Br2Cl9Sb(10-1) surface in P-1 / r2SCAN+rVV10 / surface energy 0.14 J/m²
H13Sr2Th4(110) surface in Pmm2 / r²SCAN / surface energy 0.88 J/m²
ludwigite (BFeMg2O5), (001)-oriented surface / r2SCAN+U / surface energy 1.28 J/m²
BaF6Mn(11-20) surface in R-3m / r2SCAN+U / surface energy 0.30 J/m²
AuF13Hg3OSi2(10-1) surface in P1 / r²SCAN (remark: may be polar) / surface energy 0.29 J/m²
IMg2Sb(102) surface in I-42d / r2SCAN+rVV10 / surface energy 0.47 J/m²
N2TiZr2(20-1) surface in C2/m / r²SCAN / surface energy 1.70 J/m²
CuInMgSe4Zn(121) surface in I-4 / r2SCAN+rVV10 / surface energy 0.67 J/m²
CMn3V3(110) surface in Fd-3m / GGA-PBEsol / surface energy 3.32 J/m²
Au3HgNb2V10(301) surface in Pmmm / GGA-PBEsol / surface energy 2.41 J/m²
NbRu3SnSb3 in R3, (10-11) surface / r2SCAN+rVV10 / surface energy 0.95 J/m²
AlGe3NaO8(02-21) surface in R-3m / r²SCAN (remark: may be polar) / surface energy 1.08 J/m²